compound & functional & remark & result \\
\hline
Pm-3m TbHg(100)/Pnma CsPbBr$_{3}$(010) interface & r²SCAN+rVV10 & this method failed a lab check: work of separation & work of separation 1.92 J/m² \\
P6$_{3}$/mmc TaS$_{2}$(0001)/R-3m CdCl$_{2}$(0001) interface & r²SCAN+rVV10 & this method failed a lab check: work of separation & work of separation 0.22 J/m² \\
Fm-3m Al(100)/Im-3m W(100) interface & r²SCAN+rVV10 & - & work of separation 4.85 J/m²; shortest distance across 2.64 Å; contact potential -0.05 eV \\
Ag(001) on SrHfO3(001) (orthorhombic perovskite structure) & r²SCAN+rVV10 & this method failed a lab check: a work of adhesion's change between two substrates & work of separation 0.94 J/m²; work of adhesion (at most twice the metal's surface energy) 0.94 J/m²; contact angle 106 degrees \\